Compound & Space group & Case & Method & Remark & Result \\
\hline
Y8GeP3Se4 & R-3m & Cl substituting for P, 1 in 6 & hybrid DFT (HSE06) & - & density of electronic states g(E) within roughly 0.4 eV on either side of the Fermi level 0.287 states/eV per atom \\
monoclinic Cu$_3$AsS$_3$Se & #8 & - & r²SCAN+D3(BJ)-ATM & - & density of electronic states g(E) within roughly 0.4 eV on either side of the Fermi level 0.212 states/eV per atom \\
tetragonal Mg$_4$Ga$_2$N & #141 & - & BEEF-vdW & - & density of electronic states g(E) within roughly 0.4 eV on either side of the Fermi level 0.162 states/eV per atom \\
BaPt4In & F-43m & neutral Ba vacancy, 24-atom cell & hybrid DFT (HSE06) & - & density of electronic states g(E) within roughly 0.4 eV on either side of the Fermi level 0.445 states/eV per atom \\
hexagonal Ta$_5$As$_2$P$_3$ & #187 & - & BEEF-vdW & - & density of electronic states g(E) within roughly 0.4 eV on either side of the Fermi level 0.186 states/eV per atom \\
tetragonal In$_3$Sn & #123 & neutral Sn vacancy, cell size N$_{atoms}$ = 32 & DFT (PBEsol) & doubtful & density of electronic states g(E) within roughly 0.4 eV on either side of the Fermi level 0.481 states/eV per atom \\
trigonal Sr$_2$Ca$_4$La & #156 & neutral Sr antisite on the La site, cell size N$_{atoms}$ = 28 & r²SCAN+SOC & - & density of electronic states g(E) within roughly 0.4 eV on either side of the Fermi level 1.324 states/eV per atom \\
rhombohedral Pt$_3$NiSe$_8$ & #166 & Cl at the Se position (next to 3 Pt), substituted fraction x = 1/32 & optB86b-vdW & - & density of electronic states g(E) within roughly 0.4 eV on either side of the Fermi level 0.296 states/eV per atom \\
Ti3Ga & Pm-3n & neutral Ga-on-Ti antisite, 32-atom cell & hybrid DFT (HSE06) & - & density of electronic states g(E) within roughly 0.4 eV on either side of the Fermi level 0.846 states/eV per atom \\
IrCoCu2Al6 & P3m1 & nickel dopant on a copper site (next to 8 Al and 3 Co), 25% Ni & mBEEF & - & density of electronic states g(E) within roughly 0.4 eV on either side of the Fermi level 0.338 states/eV per atom \\
monoclinic RuBiAs & #14 & - & DFT (r2SCAN) & - & density of electronic states g(E) within roughly 0.4 eV on either side of the Fermi level 0.620 states/eV per atom \\
cubic CmO$_2$ & #225 & In at the Cm position, substituted fraction x = 1/8 & hybrid DFT (HSE06) & doubtful & density of electronic states g(E) within roughly 0.4 eV on either side of the Fermi level 0.220 states/eV per atom; spin polarisation near the Fermi level 100 % \\